DFT results

Formula & Space group & Case & Method & Remark & Surface formation energy [J/m^2] \\
\hline
rhombohedral O$_{7}$Ti$_{2}$Tl$_{6}$ (10$\bar{1}$0) surface & #148 & - & r2SCAN+rVV10 & - & 0.42 \\
cubic InRu$_{2}$V (331) surface & #225 & - & r2SCAN+rVV10 & - & 2.65 \\
tetragonal Ge$_{2}$MoO$_{6}$ (201) surface & #136 & - & r2SCAN+U & - & 1.19 \\
tetragonal Hg$_{2}$Te$_{4}$Ti (101) surface & #82 & - & r2SCAN+rVV10 & perhaps lowered by a distortion & 0.30 \\
double perovskite NbO$_{6}$SmSr$_{2}$ (111) surface & - & - & r2SCAN & - & 1.06 \\
Lu3CuSiSe7 & P63 & (10-10) surface & r2SCAN & - & 0.54 \\
tetragonal O$_{6}$Pb$_{2}$TiZr (001) surface & #107 & - & r2SCAN & - & 0.75 \\
cubic Cu$_{3}$NbPo$_{4}$ (100) surface & #215 & - & r2SCAN & - & 0.37 \\
W2B & I4/mcm & (112) surface & r2SCAN & - & 3.55 \\
rhombohedral Be$_{3}$Cu (10$\bar{1}$4) surface & #160 & - & r2SCAN & - & 2.54 \\
Rb6PtTe2 & Immm & (031) surface & r2SCAN+rVV10 & - & 0.20 \\
monoclinic B$_{12}$CuLiSi$_{2}$ (010) surface & #7 & - & r2SCAN & - & 2.79 \\